First-principles data

r2SCAN meta-GGA gives sodalite-type Cd₄Al₆O₁₂Te a STH binding energy of 0.72 eV and a hole polaron level above the VBM of 2.05 eV. r2SCAN meta-GGA predicts that the scandium niobium oxide ScNbO₄ (space group C2/c) has a STH binding energy of 0.429 eV and a hole polaron level above the VBM of 1.67 eV.